DFT results

SrCa3Zr4O12 (P-42m) was studied in DFT (PBEsol), where its formation energy equals -3.34 eV per atom.